Calculated properties

I4/mmm Ba2SnO4(001) with a Pm-3m BaSnO3(100) overlayer, coincidence cell 2
functional: r2SCAN+rVV10 with HSE06 band edges
valence-band edge of BaSnO3 above that of Ba2SnO4: -0.0730 eV
conduction-band edge of BaSnO3 above that of Ba2SnO4: -1.91 eV

In1 Pt4 Sn1 (Pmc21, #26)
functional: a learned potential, on a structure that the potential relaxed and DFT didn't
volume after relaxation with a machine-learning interatomic potential instead of DFT: 16.42 A^3/atom
energy of formation ΔE_f from a machine-learned interatomic potential at the geometry optimized with that potential rather than DFT: -0.429 eV per atom
MLIP energy above competing phases (MLIP-relaxed structure, no DFT relaxation): 50 meV atom⁻¹

C8 Re1 W7 (P-6m2, #187)
functional: DFT (r2SCAN)
theoretical density: 15.74 g/cm^3
E_hull (compound itself excluded from the hull): -1 meV atom⁻¹
cohesive energy: 7.93 eV per atom
DOS at the Fermi level: 0.10 per eV per atom

C2/c SrGeO3(10-1) with a Fm-3m BaF2(111) overlayer
functional: r2SCAN+rVV10 with HSE06 band edges
valence-band edge of BaF2 above that of SrGeO3: -2.18 eV
conduction-band edge of BaF2 above that of SrGeO3: 1.39 eV

Fm-3m Ag(111) on top of F-43m ZnS(111)A
functional: r2SCAN+rVV10
remark: this method failed a lab check: work of separation
work of separation: 0.840 J/m2

Fm-3m HfO2(110) with a F-43m GaAs(110) overlayer
functional: r2SCAN+rVV10 with HSE06 band edges
valence-band edge of GaAs above that of HfO2: 3.17 eV
conduction-band edge of GaAs above that of HfO2: -0.960 eV
expt.: the interface of GaAs with HfO2: valence band offset = 2.59 eV (GaAs's edge is the higher, film, HR-XPS core-level); the interface of HfO2 with GaAs: conduction band offset = 1.9 eV (in size)

P6/mmm TiB2(0001) on P63mc AlN(10-10), fit 3
functional: r2SCAN+rVV10
shortest distance across the interface: 2.06 Å
interfacial dipole shift: 1.33 eV

C4 N1 Ta5 (I4/m, #87), partner: Cu(111)
functional: DFT (r2SCAN)
r2SCAN work of adhesion to Cu(111): 1.82 J/m2
r2SCAN wetting ratio with Cu(111): 0.58
r²SCAN-calculated excess energy per unit area of the interface with Cu(111): 1.39 J/m2

Ia-3 Pr2O3(110) with a P4/nmm LaOF(100) overlayer
functional: r2SCAN+rVV10 with HSE06 band edges
remark: 4f levels left out
valence-band edge of LaOF above that of Pr2O3: -0.177 eV
conduction-band edge of LaOF above that of Pr2O3: 1.17 eV

Ni(001)/HfO2(001) (baddeleyite structure)
functional: r2SCAN+rVV10
remark: this method failed a lab check: a work of adhesion's change between two substrates
work of separation: 1.91 J/m2
min(W_sep, 2γ_metal): 1.91 J/m2
Young contact angle θ_Y: 110 degrees

Pm-3m SrZrO3(100) on top of I4/mmm CaO2(001)
functional: r2SCAN+rVV10
work of separation: 0.830 J/m2
shortest distance across the interface: 2.32 Å
interfacial dipole shift: -1.04 eV

Pmc21 AlGaN2(010) [wurtzite (10-10)] covered by C2/m Nb2Se(100)
functional: r2SCAN+rVV10 with HSE06 band edges
remark: this method failed a lab check: a barrier's change between two metals on one substrate
n-type SBH: 2.17 eV
p-type SBH: 2.22 eV

P6/mmm MgB2(0001) on P-3m1 Mg3Sb2(0001)
functional: r2SCAN+rVV10 with HSE06 band edges
remark: this method failed a lab check: a barrier's change between two metals on one substrate
n-type SBH: 0.250 eV
p-type SBH: 0.268 eV

Fm-3m Pt(110) on P-4m2 AlInP2(100) [zincblende (110)]
functional: r2SCAN+rVV10
shortest distance across the interface: 2.28 Å
interfacial dipole shift: 0.448 eV

Y3MgNi2Rh3 (I4mm)
functional: DFT (r2SCAN)
elastic shear modulus: 37 GPa
E: 99 GPa

Fm-3m KCl(110) on top of R-3m RbPrSe2(10-14)
functional: r2SCAN+rVV10
work of separation: 0.365 J/m2
shortest distance across the interface: 3.00 Å
interfacial dipole shift: -0.360 eV

Mg2 Pt1 Sc2 (I4/mmm, #139)
functional: DFT (r2SCAN)
energy released on reaction with solid magnesium: 0.00 eV per Mg atom
first-step mass gain due to Mg uptake: 102.0 %

Fe2 La1 O5 Ra1 (P4/mmm, #123)
functional: hybrid DFT (HSE06)
calculated bandgap: 1.4 eV

Pnma PtGe(011) on Pnma PtSi(011)
functional: r2SCAN+rVV10
work of separation: 2.73 J/m2
shortest distance across the interface: 2.45 Å
contact potential difference Φ(PtGe) − Φ(PtSi): -0.103 eV

I4/mcm Ta2Si(101) on top of Pmc21 AlGaN2(110) [wurtzite (10-10)]
functional: r2SCAN+rVV10
remark: this method failed a lab check: work of separation
work of separation: 2.49 J/m2

P63/mmc InGaO3(11-20) with an I4/mmm SnF4(001) overlayer
functional: r2SCAN+rVV10 with HSE06 band edges
valence-band edge of SnF4 above that of InGaO3: -4.21 eV
conduction-band edge of SnF4 above that of InGaO3: -1.96 eV

Pnma BaI2(001) covered by I4/mmm In(101), coincidence cell 3
functional: r2SCAN+rVV10 with HSE06 band edges
remark: this method failed a lab check: a barrier's change between two metals on one substrate
n-type SBH: 1.75 eV
p-type SBH: 2.15 eV

monolayer phosphorene in contact with RuO2(110)
functional: r2SCAN+rVV10 with HSE06 band edges
remark: the sheet didn't stay whole; this method failed a lab check: a barrier's change between two contacts, against spectra
n-type SBH: 0.341 eV
p-type SBH: 1.18 eV

R-3m GaGeTe(0001) on top of R-3 ScCl3(0001)
functional: r2SCAN+rVV10
work of separation: 0.167 J/m2
shortest distance across the interface: 3.72 Å
interfacial dipole shift: 0.0256 eV

Cmcm NaAlF4(010) on top of I41/a SrMoO4(001)
functional: r2SCAN+rVV10
work of separation: 0.353 J/m2
shortest distance across the interface: 2.41 Å
interfacial dipole shift: -0.383 eV

AlxGa1−xN (x = 0.8125)/AlxGa1−xN (x = 0.1875) heterojunction, coherently strained to (0001)-oriented AlN
functional: HSE06 with spin–orbit coupling
remark: this method failed a lab check: barrier for holes
valence-band edge of Al0.8125Ga0.1875N above that of Al0.1875Ga0.8125N: -0.646 eV

Fm-3m CaF2(110) on top of P4/nmm Ba2OTe(001)
functional: r2SCAN+rVV10
work of separation: 0.366 J/m2
shortest distance across the interface: 2.80 Å
interfacial dipole shift: -0.544 eV

P63mc CdS(10-10) on top of I41/amd ScVO4(100)
functional: r2SCAN+rVV10
work of separation: 0.295 J/m2
shortest distance across the interface: 2.52 Å
interfacial dipole shift: 0.292 eV

P-3m1 SrMg2As2(0001) on top of Fd-3m La2Zr2O7(110)
functional: r2SCAN+rVV10
work of separation: 0.864 J/m2
shortest distance across the interface: 1.99 Å
interfacial dipole shift: 0.898 eV

Fd-3m Ge(110) covered by P42/mnm V8N(110), coincidence cell 2
functional: r2SCAN+rVV10 with HSE06 band edges
remark: this method failed a lab check: a barrier's change between two metals on one substrate
n-type SBH: 0.637 eV
p-type SBH: 0.0341 eV

R-3m Sb2Te3(0001) on I4/mcm RbN3(100)
functional: r2SCAN+rVV10
work of separation: 0.219 J/m2
shortest distance across the interface: 3.41 Å
interfacial dipole shift: 0.292 eV

P4/nmm LaOCl(001) on top of P4/nmm BiOI(001)
functional: r2SCAN+rVV10
work of separation: 0.335 J/m2
shortest distance across the interface: 3.83 Å
interfacial dipole shift: 0.494 eV